Computed values

[DFT-PBE] C15 TaCo2 (Fd-3m): unit cell dimension a = 6.720 angstrom, mass per unit volume = 13.08 g/cm^3, ⟨d_NN⟩ = 2.513 angstrom [experiment: a = 6.759 Å (MgCu2 type (C15), X-ray diffraction); TaCo2 (α, MgZn2 type, P63/mmc): density = 12.73 g/cm³ (X-ray density, X-ray diffraction)]